Simulation summary

MACE-MPA-0 (machine-learned potential) gives TaNbN2 (space group P3m1) a formation energy from the elements of -1.10 eV per atom.